Simulation summary

With r2SCAN, we obtain for the scandium cobalt silicide Sc6Co16Si7 (space group Fm-3m, No. 225) a lead of parallel spins with both orders on one structure of -19.9 meV per magnetic atom, a change of the lead of parallel spins for each 1% more volume of -3.27 meV per magnetic atom, a size of the moments with parallel spins over that in the opposed order of 0.73 and an excess volume of parallel spins over the opposed order of -1.40 %.
With r2SCAN, we obtain for the Nd-Er-Fe compound NdErFe17 (space group R3m, No. 160) (remark: 4f moments left out) a lead of parallel spins with both orders on one structure of 167.9 meV per magnetic atom, a change of the lead of parallel spins for each 1% more volume of 0.65 meV per magnetic atom, a size of the moments with parallel spins over that in the opposed order of 1.04 and an excess volume of parallel spins over the opposed order of 0.50 %.
With r2SCAN, we obtain for the iron boride Fe3B2 (space group P4/mbm, No. 127) a lead of parallel spins with both orders on one structure of 148.5 meV per magnetic atom, a change of the lead of parallel spins for each 1% more volume of 1.20 meV per magnetic atom, a size of the moments with parallel spins over that in the opposed order of 1.07 and an excess volume of parallel spins over the opposed order of 0.56 %.
With r2SCAN, we obtain for the cesium vanadium selenide Cs2VSe3 (space group Cmcm, No. 63) a lead of parallel spins with both orders on one structure of -0.1 meV per magnetic atom, a change of the lead of parallel spins for each 1% more volume of 0.00 meV per magnetic atom, a size of the moments with parallel spins over that in the opposed order of 1.00 and an excess volume of parallel spins over the opposed order of 0.00 %.